Relaxed structures from a DFT study of the reaction SiH4* + F* → SiH3* + HF* on Si-terminated C54-TiSi2(111) precovered with 15.4 F per nm²

They can include metastable forms and reference structures, such as a clean host or a free molecule. Learned potentials proposed many of the starting structures, and made any amorphous part.

A slab (F21Si48Ti24), relaxed in rev-vdW-DF2 with the first 30 atoms held:
93
Lattice="11.8869 0 0 -3.2621 11.4608 0 0 0 25" pbc="T T F"
Si 0.07 2.651 6
Si 6.014 2.651 6
Si 2.945 6.471 6
Si 8.889 6.471 6
Si -0.123 10.292 6
Si 5.82 10.292 6
Si 3.042 1.896 6.934
Si 8.986 1.896 6.934
Si -0.026 5.716 6.934
Si 5.917 5.716 6.934
Si 2.849 9.536 6.934
Si 8.792 9.536 6.934
Ti 5.072 0.384 7.256
Ti 11.016 0.384 7.256
Ti 2.004 4.204 7.256
Ti 7.947 4.204 7.256
Ti -1.065 8.024 7.256
Ti 4.879 8.024 7.256
Ti -0.968 3.448 8.19
Ti 4.975 3.448 8.19
Ti 1.907 7.269 8.19
Ti 7.85 7.269 8.19
Ti -1.162 11.089 8.19
Ti 4.782 11.089 8.19
Si 1.062 1.936 8.512
Si 7.005 1.936 8.512
Si 3.937 5.757 8.512
Si 9.88 5.757 8.512
Si 0.868 9.577 8.512
Si 6.812 9.577 8.512
Si 4 1.116 9.4
Si 9.961 1.212 9.425
Si 6.883 5.04 9.407
Si 0.886 5.061 9.421
Si -2.153 8.814 9.427
Si 3.842 8.841 9.411
Si 2.796 3.529 9.58
Si 8.86 3.48 9.694
Si -0.157 7.307 9.722
Si 5.784 7.28 9.684
Si 2.728 11.093 9.697
Si 8.615 11.079 9.686
Si 2.894 6.513 10.606
Si 6.067 2.706 10.683
Si 8.826 6.5 10.688
Si -0.153 10.293 10.736
Si 5.804 10.31 10.719
Si -0.032 2.689 10.812
Ti 1.955 1.115 10.92
Ti 4.865 4.963 10.925
Ti 7.967 1.14 11.037
Ti 1.845 8.803 10.969
Ti -1.033 5.011 11.089
Ti 7.782 8.801 11.091
Si 3.885 2.591 11.51
Ti 4.94 0.324 11.946
Ti 1.944 4.198 11.906
Ti 7.806 4.247 11.89
Ti 4.706 7.927 11.942
Si 3.736 10.339 11.924
Ti 10.86 0.333 11.969
Si 6.738 6.447 11.999
Ti -1.167 7.928 11.999
Si 1.124 6.582 12.147
Si -2.103 10.392 12.079
Si 9.816 2.698 12.175
F 7.551 8.875 13.23
Si 1.514 1.614 13.352
Si 7.204 1.707 13.394
Si 1.268 9.216 13.384
F 3.517 4.616 13.469
F -1.022 5.182 13.469
Si 3.232 6.309 13.491
Si 9.224 5.522 13.631
F 9.559 7.198 13.598
F 5.564 1.428 13.709
F 1.25 3.277 13.672
F 7.087 3.364 13.741
F -2.018 10.266 13.726
F 0.862 10.827 13.696
F 0.002 1.12 13.837
F 9.997 2.751 13.818
F 6.76 10.957 13.766
F -0.173 8.546 13.917
F 5.35 8.572 13.941
F 2.423 1.303 14.626
Si 6.585 9.501 14.576
F 2.208 8.973 14.659
F 7.819 1.156 14.753
F 3.081 6.423 15.085
F 8.961 5.339 15.192
F 7.642 8.835 15.553
F 5.64 10.155 15.686
